First-principles data

## Cu$_{3}$S$_{8}$ (space group #148)
r2SCAN results
magnetic moment: 0.0 μB/atom